Simulation summary

At the PBE0 level, hafnium oxide (HfO2) in I4_1/amd (in the unit cell of TiO2) shows a theoretical Eg (direct) of 7.143 eV. When unstrained HfO2 (phase not stated) is measured, the smallest direct gap is 5.9 eV.

According to r2SCAN+rVV10, Zr4HfO10 in R-3m has a theoretical Eg (direct) of 4.265 eV.